Simulation summary

r²SCAN+U predicts that CoMn3O8 (P63mc) has an E_VBM − E_VBM(opposite spin) of 0.59 eV and a spin splitting between the conduction band edges of 0.45 eV.
r²SCAN+U+rVV10 predicts that Fr3MoCl6 (P-31c, No. 163) has an E_VBM − E_VBM(opposite spin) of 0.87 eV and a spin splitting between the conduction band edges of 0.38 eV.
r2SCAN predicts that Pb2MnPaS5 (Cmc21, No. 36) has an E_VBM − E_VBM(opposite spin) of 1.55 eV and a spin splitting between the conduction band edges of 0.13 eV.
r²SCAN+U predicts that Cs2UCl6 (P-3m1, No. 164) has an E_VBM − E_VBM(opposite spin) of 1.56 eV and a spin splitting between the conduction band edges of 0.92 eV.
r²SCAN+U gives KAgPuBr5 (C2/c, No. 15) an E_VBM − E_VBM(opposite spin) of 0.39 eV and a spin splitting between the conduction band edges of 1.70 eV.
r²SCAN+rVV10 predicts that C10H10FeN4O10 (P-1, No. 2) has an E_VBM − E_VBM(opposite spin) of 1.40 eV and a spin splitting between the conduction band edges of 0.01 eV.
r2SCAN gives K2BiF8 (C2/m, No. 12) an E_VBM − E_VBM(opposite spin) of 0.47 eV and a spin splitting between the conduction band edges of 0.07 eV.
r²SCAN+U gives MnFe5(PO4)6 (P1) an E_VBM − E_VBM(opposite spin) of 0.72 eV and a spin splitting between the conduction band edges of 0.05 eV.
r²SCAN+rVV10 gives C10H16CoN2O4S4 (P21/c, No. 14) an E_VBM − E_VBM(opposite spin) of 0.16 eV and a spin splitting between the conduction band edges of 1.02 eV.
r2SCAN gives Rb3RhF7 (Cm, No. 8) an E_VBM − E_VBM(opposite spin) of 0.29 eV and a spin splitting between the conduction band edges of 2.28 eV.
r²SCAN+rVV10 gives CsNaPaBr6 (P-31c) an E_VBM − E_VBM(opposite spin) of 2.48 eV and a spin splitting between the conduction band edges of 0.42 eV.
r²SCAN+U+rVV10 gives CsBaCrCl6 (P312) an E_VBM − E_VBM(opposite spin) of 0.15 eV and a spin splitting between the conduction band edges of 1.34 eV.
r²SCAN+U gives LiNpO2(PO4) (P-1, No. 2) an E_VBM − E_VBM(opposite spin) of 0.10 eV and a spin splitting between the conduction band edges of 0.45 eV.
r²SCAN+rVV10 gives K3Y3PuS8 (R-3m, No. 166) an E_VBM − E_VBM(opposite spin) of 0.50 eV and a spin splitting between the conduction band edges of 1.15 eV.
r²SCAN+rVV10 gives EuYbI4 (P2/m, No. 10) an E_VBM − E_VBM(opposite spin) of 0.01 eV and a spin splitting between the conduction band edges of 0.30 eV.
r²SCAN+U gives Na3NpCl6 (R-3, No. 148) an E_VBM − E_VBM(opposite spin) of 2.30 eV and a spin splitting between the conduction band edges of 0.80 eV.
r²SCAN+U gives MnIn(BF4)F2 (C2, No. 5) an E_VBM − E_VBM(opposite spin) of 0.24 eV and a spin splitting between the conduction band edges of 0.03 eV.
r2SCAN predicts that Na2SrEuF8 (I-4m2, No. 119) has an E_VBM − E_VBM(opposite spin) of 0.13 eV and a spin splitting between the conduction band edges of 4.00 eV.
r²SCAN+rVV10 predicts that C7H15B10CoS2 (P-1, No. 2) has an E_VBM − E_VBM(opposite spin) of 0.02 eV and a spin splitting between the conduction band edges of 0.32 eV.
r2SCAN predicts that LiTlUS3 (Cmcm, No. 63) has an E_VBM − E_VBM(opposite spin) of 1.17 eV and a spin splitting between the conduction band edges of 0.88 eV.
r²SCAN+U predicts that Zr15VO32 (P1) has an E_VBM − E_VBM(opposite spin) of 0.91 eV and a spin splitting between the conduction band edges of 0.72 eV.
r²SCAN+U predicts that MgVAs2O7 (P21/c, No. 14) has an E_VBM − E_VBM(opposite spin) of 0.59 eV and a spin splitting between the conduction band edges of 0.65 eV.
r2SCAN gives CeCuTeS (P21/c, No. 14) an E_VBM − E_VBM(opposite spin) of 0.22 eV and a spin splitting between the conduction band edges of 0.14 eV.
r²SCAN+U predicts that Fe2Ti3Sn(PO4)6 (P1, No. 1) has an E_VBM − E_VBM(opposite spin) of 2.67 eV and a spin splitting between the conduction band edges of 0.34 eV.
r²SCAN+U gives TlSn2VF8 (P-1, No. 2) an E_VBM − E_VBM(opposite spin) of 0.47 eV and a spin splitting between the conduction band edges of 0.73 eV.
r²SCAN+rVV10 gives Tl2UBr6 (P-1, No. 2) an E_VBM − E_VBM(opposite spin) of 1.46 eV and a spin splitting between the conduction band edges of 0.87 eV.
r²SCAN+U gives CsPu(SO4)2 (R-3) an E_VBM − E_VBM(opposite spin) of 2.01 eV and a spin splitting between the conduction band edges of 1.70 eV.
r²SCAN+U gives Mo3O4(PO4)3 (P-1, No. 2) an E_VBM − E_VBM(opposite spin) of 1.34 eV and a spin splitting between the conduction band edges of 0.08 eV.
r²SCAN+rVV10 gives C28H34CuN4O6 (P-1) an E_VBM − E_VBM(opposite spin) of 0.29 eV and a spin splitting between the conduction band edges of 1.36 eV.
r²SCAN+U gives CuMg30NiO32 (P4/mmm) an E_VBM − E_VBM(opposite spin) of 0.44 eV and a spin splitting between the conduction band edges of 2.26 eV.
r²SCAN+U gives TiVO4 (C2/m) an E_VBM − E_VBM(opposite spin) of 2.05 eV and a spin splitting between the conduction band edges of 0.36 eV.
r²SCAN+U+rVV10 predicts that C22H34CoN2O20Zn (P-1, No. 2) has an E_VBM − E_VBM(opposite spin) of 0.13 eV and a spin splitting between the conduction band edges of 0.00 eV.